Calculated properties

Compound; Symmetry; Case; Theory; Remark; Result
sapphire (alumina); -; defect pair of interstitial O and interstitial O (Oᵢ–Oᵢ), charge -1, spin 1/2, about C1 symmetry, nucleus: O with 3 Al at 1.85 to 1.91 Å and 1 O at 1.90 Å, part of the defect and with the most spin; HSE06; this charge is never the stable one; "isotropic hyperfine interaction with the oxygen-17 nucleus -42.5 MHz; anisotropic part b of the ¹⁷O hyperfine interaction (A∥ = a_iso + 2b) -83.2 MHz; eQV_zz/h at the ¹⁷O nucleus -7.06 MHz; electric field gradient asymmetry parameter 0.48; local spin population from Voronoi analysis 0.472 electrons; s-orbital spin population in the atom's PAW sphere 0.008 electrons"
aluminum (Al); Fm3̄m; Si_Al-O_i pair, 108-atom host supercell; RPBE on rescaled r2SCAN geometries; "not checked against measurements; takes r2SCAN's k-mesh correction, which is too large for this functional; may not be converged with the k-mesh; only an order of magnitude, with no vibrational entropy"; "log₁₀ K_eq for the pairing reaction X + Y ⇌ XY at 100 °C (dilute limit, concentrations normalized per host atom) 1.3; log₁₀ K_eq for the pairing reaction X + Y ⇌ XY at 400 °C (dilute limit, concentrations normalized per host atom) 1.2"
RhCl(CO)₂ + AlI₃ → AlClI₃ + Rh(CO)₂ reaction with all species adsorbed on Al/Rh-terminated RhAl(110); -; -; RPBE//rev-vdW-DF2; this method puts whole depositions too far uphill; reaction energy for separately adsorbed reactants and products -0.56 eV
Hf(NEt2)4 adsorbed on 4H-SiC(0001), with one OH on each top Si atom; -; adsorbed without dissociation, 0.56/nm²; HSE06-D3//r2SCAN+rVV10; "not checked against measurements; an idealized termination"; E_ads (negative for stable adsorption) -0.95 eV
gas-phase ion-pair formation e⁻ + HNEt2 → NHEt⁺ (rearranged) + C2H5⁻ + e⁻; -; parent molecule: diethylamine; r2SCAN-D4//ωB97X-D3(BJ); not checked against measurements; thermochemical threshold at 0 K 8.96 eV
Rh growth on Rh(111) by thermal ALD with sequential exposures to Rh(hexafluoroacetylacetonate)(CO)₂ and CH₃CH₂OH; -; doses: 10 Pa for 2 s then 100 Pa for 10 s, with 5 s purges, hfac: hexafluoroacetylacetonate; a mean-field microkinetic model on r2SCAN+rVV10//rev-vdW-DF2 (worse than guessing on published processes); "this model missed its lab check; the model has no sink for the precursor's carbon, so any that stays limits growth; the slab's lower magnetic state isn't used; no growth of Rh, with solid RhF3 favoured; that may be false, as this functional puts deposition too far uphill"; net GPC (Rh, 300 °C) 0.00 atoms/nm²
W(110) with 3.5 Cl per nm² on its terrace; -; etch step *WCl + *Cl → WCl2(g) (the W is an adatom, and takes Cl from the terrace), 1.13 nm² cell; r2SCAN+rVV10; not checked against measurements; ΔE_rxn (to adsorbed products) 0.01 eV
polar o-phase (Pca21) Hf₀.₅Zr₀.₅O₂ (100) film with 6 layers of metal ions and vacuum on both sides; -; spontaneous polarization along c, Hf and Zr on alternating atomic planes, substitutional NH on O sites at 2 per 26 Å² of each surface; HSE06 on r2SCAN+rVV10 geometries; "not checked against measurements; sensitive to the arrangement of H; the k-mesh can miss a band edge"; "electron affinity of the P+ face measured from the bulk E_C 0.84 eV; electron affinity E_vac − E_C (bulk E_C, surface with negative bound polarization charge) 1.02 eV"
AlH₂(CH₃)(a) → AlH₂(a) + CH₃(a), Al₃Sc(111), Al/Sc termination; -; -; r2SCAN+rVV10//rev-vdW-DF2; the same calculation in rev-vdW-DF2 missed its lab check; "E_a from the adsorbed reactant 0.89 eV; transition-state level on the energy profile, with the gas-phase reactant as zero -1.28 eV"
IGZO (InGaZnO₄); P2/m; In-site vacancy (V_In), Ga and Zn ordered in rows, charge -2, spin 1/2, on the In site with 6 O at a mean 2.19 Å, about Cs symmetry, nucleus: O with 1 Zn at 2.02 Å and 2 In at 2.23 Å, with the most spin; r2SCAN on HSE06 geometries; in a test radical the isotropic part was over 25% off the all-electron value; "isotropic hyperfine interaction with the oxygen-17 nucleus -92.2 MHz; anisotropic part b of the ¹⁷O hyperfine interaction (A∥ = a_iso + 2b) -115 MHz"
the reaction MoO2(NH)Cl* → MoO2(NH)* + Cl* on Mo/N-terminated β-Mo2N(001); -; -; RPBE//rev-vdW-DF2; "this method puts whole depositions too far uphill; the program warned about an electronic state"; reaction energy for separately adsorbed reactants and products 0.08 eV
otherwise H-terminated Ge(001)-(2×1); -; "reaction Si2H5* → SiH* + SiH4(g) (elimination from an adsorbed fragment; the group's SiH3 leaves with one of its own H atoms) at the two atoms of one dimer (Ge-Si2H5 and Ge-H), in-plane supercell area 2.56 nm²"; r2SCAN+rVV10; not checked against measurements; "overall reaction energy, products separated 1.99 eV; reaction energy with products still adsorbed 1.75 eV; energy required to desorb the gaseous product 0.24 eV"
the aqueous cleavage of the Ge-O bond of Ge(OH)3-OSiH3 (a cluster model of SiGe's oxide) by HF with H3O⁺; -; 3 further explicit waters, etchant at 1 mol/L, its parts already together, associative path; ωB97M-V/C-PCM//B3LYP-D4; "this method missed its lab check; the change with temperature is unreliable"; log₁₀(k_TST/s⁻¹) per bond (80 °C, [preassociated etchant] = 1 M) 4.5
bare GaN(10-10); -; "surface N atom (bonded to H and 3 Ga; level with the adsorbate-free surface's top heavy atom) beside reacted acetylacetone (enol) (split into C5H7O2 (on Ga) and H (on N)), coverage 1.01 per nm²"; r2SCAN ΔSCF on r2SCAN+rVV10 geometries; "its lab check passed, but had no case like this; other products may be lower"; "N 1s BE (vs. E_vac of the adsorbate-free surface, one-point calibration to experiment) 402.84 eV; E_B(N 1s) − E_B(substrate N 1s) 1.05 eV; N 1s BE shift from the substrate line (initial-state part only) 0.31 eV; relaxation contribution to the N 1s chemical shift with respect to the substrate peak 0.74 eV"
HBr on AlN(0001) where each top Al atom carries either NH₂ (three in four) or NH₃ (one in four); -; adsorbed without dissociation, 1.00/nm²; r2SCAN+rVV10; "not checked against measurements; the slab has an unscreened polarization field; at best metastable, as a reacted form is lower in r2SCAN+rVV10"; E_ads (negative for stable adsorption) -0.22 eV
otherwise H-covered Si(001)-2×1; -; "reaction SiHCl3(g) → SiHCl2* + Cl* (dissociative adsorption; SiHCl2 goes to the Si atom and Cl to the Ga atom) at the two atoms of one dimer (bare Si and bare Ga), 2.36 nm² cell"; rev-vdW-DF2//r2SCAN+rVV10; not checked against measurements; "adsorption energy of the reactant before it reacts (negative values mean binding) -0.41 eV; energy of reaction, from isolated reactants to product -1.45 eV"
molybdenum (Mo); Im3̄m; substitutional W dopant (W_Mo); PBEsol + defect scattering theory; spin-orbit coupling would change it; dρ_0/dc (c → 0) 0.044 μΩ cm per at.%
OH⁻ attack on an YCl₂(H₂O)-OY(OH)₂(H₂O) cluster representing Y₂O₃ with Y–O bond rupture in aqueous medium; -; 3 extra explicit H2O, [etchant] = 1 M, hydrolysis pathway; LC-ωPBE-D3(BJ)/SMD//B3LYP-D4; "this method missed its lab check; rough, as its top isn't a saddle; the metal has fewer neighbors than in many solids, so may react far more easily than its film; the metal may hold too few waters; ωB97M-V's barriers on metals are below measured ones; forms with a further bridge, which can be much lower, were left out"; "ΔG‡(25 °C, largest rise from reactants or any earlier minimum) 50.5 kJ/mol; log10 of the Eyring rate constant per bond (s⁻¹) at 25 °C and 1 M etchant 3.9"
aqueous conversion of [Fe(C6H5O7)(OH)(H2O)2]⁻ (octahedral, sextet, ligand bound by 1 alcohol O and 2 carboxyl O, protonated at carboxyl O) to [Fe(C6H5O7)(OH)(H2O)]⁻ (trigonal bipyramidal, sextet, ligand bound by 1 alcohol O and 2 carboxyl O, protonated at carboxyl O); -; "balanced by liquid water; ligand, in any protonation state: citrate"; ωB97M-V/SMD//B3LYP-D4 with no outer waters; not checked against measurements; standard Gibbs energy change at 25 °C 8.9 kJ/mol
wurtzite AlN with oxygen substituted on 6.25% of anion sites and a compensating cation-vacancy concentration of 2.08% of cation sites; -; (0001) thin film biaxially strained by +2%, Al₄₇N₄₅O₃ simulation cell; r2SCAN+rVV10; this method missed its lab check; thickness-extensional coupling factor squared, k_t² 11.8 %
amorphous In-Ga-Zn-O (In:Ga:Zn = 4:1:1); -; "In atom (neighbours O at 2.09, 2.14, 2.23, 2.28 and 2.29 Å; H at 2.02 Å; nearest metal Zn at 3.14 Å; 2.02 Å from the defect) at an O vacancy holding one H (charge +1; as H on metal; the missing O was bonded to 3 In and 1 Ga; nearest metals In at 2.2 Å, In at 2.2 Å, In at 2.3 Å, Ga at 2.4 Å and In at 3.1 Å)"; HSE06 on r2SCAN geometries; "such values missed their lab check, which had only other elements; a learned potential made the glass"; "¹¹⁵In nuclear quadrupole coupling constant (C_Q) 223 MHz; quadrupolar asymmetry parameter η_Q 0.31"
cubic indium oxide; -; substitutional Rh impurity at the In site (Rh_In), Wyckoff 8a site, 6-fold coordinated by O, mean neighbour distance 2.18 Å; HSE06; "less sure for a partly filled d or f shell; the host's gap may be too narrow"; "(2+/+) charge transition level above the VBM 0.51 eV; (2+/+) charge transition level below the CBM 2.10 eV; (+/0) charge transition level above the VBM 1.39 eV; donor ionization energy (+/0) 1.22 eV"
gaseous RuCpCl(CO)2; -; name: dicarbonylchloro(cyclopentadienyl)ruthenium; binary-encounter-Bethe (BEB) theory on Hartree-Fock orbitals with an ωB97M-V threshold; "not checked against measurements; Hartree-Fock's electronic state may differ from DFT's"; "maximum total electron ionization cross section σ_max 23.0 Å²; electron energy E_max at peak ionization cross section 81 eV"
gas-phase reaction NbF₅ + HCl → NbClF₄ + HF; -; -; transition-state theory with Eckart tunneling on PW6B95-D3(BJ)//ωB97X-D3(BJ); the same calculation in ωB97M-V missed its lab check on rates; "base-10 logarithm of the limiting high-pressure rate constant k_∞ in cm³ molecule⁻¹ s⁻¹ at 100 °C -17.6; base-10 logarithm of the limiting high-pressure rate constant k_∞ in cm³ molecule⁻¹ s⁻¹ at 200 °C -16.6; base-10 logarithm of the limiting high-pressure rate constant k_∞ in cm³ molecule⁻¹ s⁻¹ at 300 °C -15.9; base-10 logarithm of the limiting high-pressure rate constant k_∞ in cm³ molecule⁻¹ s⁻¹ at 400 °C -15.4"
near-interfacial V_O defect with one N atom added, a-HfO₂ on a-InGa₃Zn₂O₈; -; a-HfO₂ side of interface 1, d = 2.0 Å; HSE06; "one site in one model; includes a wider rearrangement of the stack; a lower structure may be missing; not checked against measurements"; "binding energy E_b referenced to an isolated N atom, positive for a bound state, with the defect charge unchanged at +2 1.25 eV; energy gain on capture of a free N atom (positive if bound), Fermi level at the a-InGa₃Zn₂O₈ valence band maximum 7.69 eV; E_bind of N (isolated-atom reference, positive = stable against loss of the atom), E_F at mid-gap of amorphous InGa₃Zn₂O₈ 4.82 eV; E_b(N) at E_F = E_C of a-InGa₃Zn₂O₈ (vs. free N atom, E_b > 0 means bound) 2.33 eV"
TiN(100) (clean surface); -; "reaction toluidine → C7H8N* + H* (by C-H scission, with the H going to the surface's N; toluidine = p-toluidine), 10 Pa gas pressure, 1.16 nm² cell"; transition-state theory on optB88-vdW//r2SCAN+rVV10; "r2SCAN+rVV10 missed its lab check on sticking probabilities; with estimated vibrations"; lg(k/s⁻¹) for the reaction starting from the adsorbed state, 250 °C 1.3
isolated neutral H–Si diatomic system; -; lowest electronic state found, head-on collision, vs. center-of-mass energy; scalar-relativistic ωB97M-V; not checked against measurements; "distance of closest approach at 1 eV 1.028 Å; distance of closest approach at 3 eV 0.961 Å; distance of closest approach at 10 eV 0.819 Å; distance of closest approach at 30 eV 0.628 Å; distance of closest approach at 100 eV 0.3841 Å; distance of closest approach at 300 eV 0.2197 Å"
densified amorphous SiO₂ network; -; reaction Si-O + HF → Si-F + H-O of one molecule with one Si-O bond, breaking one 1.65 Å bond, chosen for its low saddle-point energy, between an attacked Si with 4 O ligands and a leaving O linking 2 Si at an angle of 124°; PBE0-D3(BJ) on r2SCAN+rVV10 geometries; "barely checked against measurements; the glass is a bond-switching model; probably about 0.2 eV too low, to judge by coupled cluster on molecules"; "transition-state energy relative to the gas-phase molecule and pristine glass 0.52 eV; reaction barrier measured from the molecule's most stable state beside the bond 0.42 eV"
isolated neutral Ga–Ir diatomic system; -; best candidate found for the electronic ground state; scalar-relativistic r2SCAN; -; "HOMO level at 0.8 Å separation -5.20 eV; HOMO level at 0.9 Å separation -5.13 eV; HOMO level at 1 Å separation -5.05 eV; HOMO level at 1.1 Å separation -4.96 eV; HOMO level at 1.2 Å separation -4.80 eV; HOMO level at 1.3 Å separation -4.59 eV"
rock-salt magnesium oxide; -; substitutional Fe impurity at the Mg site (Fe_Mg); DD-RSH-CAM; this method missed its lab check; "upper limit of the stable charge-state range 2 e; lowest thermodynamically stable charge state -1 e"
gas-phase reaction GaH2(NHMe) → GaH3 + HN=CH2; -; -; transition-state theory on ωB97M-V//PBE0-D3(BJ); not checked against measurements; "log10 of the high-pressure-limit rate constant in s⁻¹ at 200 °C -5.2; log10 of the high-pressure-limit rate constant in s⁻¹ at 300 °C -2.0; log10 of the high-pressure-limit rate constant in s⁻¹ at 400 °C 0.2"
polar Pca2_1 Hf₀.₅Zr₀.₅O₂(111) slab between the (0001) faces of two ruthenium electrodes shorted together; -; 6 cation planes thick, ordered alloy, hcp Ru strained to fit the film, abrupt single-domain model, polarization counted from cubic fluorite, with Ta in place of all the outermost cations and 1/2 O added for each outermost cation at its top interface, polarized toward the top interface, at the interface that the polarization points away from; r2SCAN+rVV10; "not checked against measurements; the film became distorted at an interface"; "2D density of O(film)···Ru(electrode) close contacts 11.0 per nm²; shortest O(film)–Ru(electrode) distance 1.99 Å; average length of interfacial contacts between O atoms of the film and Ru atoms of the electrode 2.19 Å; 2D density of Zr(film)···Ru(electrode) close contacts 17.7 per nm²; shortest Zr(film)–Ru(electrode) distance 2.91 Å; average length of interfacial contacts between Zr atoms of the film and Ru atoms of the electrode 3.41 Å"